| crystal | system | method | remark | result |
|---|---|---|---|---|
| reaction Mo(CH2CHCH2)Cp(CO)2* → Mo(CH2CHCH2)Cp(CO)* + CO* on Mo(110) precovered with 11.4 H per nm² | 1.75 nm² cell | harmonic transition-state theory on optB88-vdW//rev-vdW-DF2 | the same calculation in rev-vdW-DF2 missed its lab check on clean surfaces' barriers; an adsorbed state may be short-lived; no saddle, as the path falls straight to the products; may be too fast, as any rise to the separated fragments isn't counted | log10 of the forward rate constant in s⁻¹ (200 °C) 11.8; log10 of the forward rate constant in s⁻¹ (300 °C) 12.1; log10 of the forward rate constant in s⁻¹ (400 °C) 12.4 |
| the reaction Ru(tmm)(CO)* → Ru(CO)* + tmm* on Ru(10-15) | tmm: trimethylenemethane | harmonic transition-state theory on RPBE//rev-vdW-DF2 | - | log10 of the forward rate constant in s⁻¹ (200 °C) 6.4; log10 of the forward rate constant in s⁻¹ (300 °C) 7.7; log10 of the forward rate constant in s⁻¹ (400 °C) 8.6; log10 of the backward rate constant in s⁻¹ (300 °C, per site at unit coverages) 7.4 |